Crystal & Functional & B-L bond length in the reactant (L = leaving ligand, bound through H) [Å] & Total Wiberg-Mayer bond order to the leaving ligand & Relaxed force constant of the dissociating bond [N/m] & Bader fragment charge of the leaving ligand before dissociation [e] & Electronic dissociation energy with fragments kept at their geometries in the reactant [kJ mol⁻¹] \\
\hline
gas-phase reaction BH2Et → BHEt + H & PBE0-D3(BJ) & 1.199 & 0.98 & 365 & -0.64 & 444 \\